Simulation summary

uncovered (111) face of copper, surface Cu atom (bonded to 9 Cu, and to O of the adsorbate; 0.1 Å above the adsorbate-free surface's top heavy atom) beside intact adsorbed EtCOOH, areal coverage of 1.14 per square nanometer by r²SCAN+rVV10 -> min. Cu-Cu bond distance 2.53 Å, longest Cu–Cu bond length 2.57 Å, surface–adsorbate Cu–O bond length 2.06 Å